First-principles data

- Si dangling bond (backed by three O) with added OH near the interface of SiO2 on Si0.5Ge0.5(001) strained to Si, 3.2 Å into the amorphous SiO2 from interface 2: r2SCAN (remark: one site in one model; shallow levels aren't counted; a lower structure may be missing) stable charge state for EF from EV to EC in Si₀.₅Ge₀.₅ 0.00 e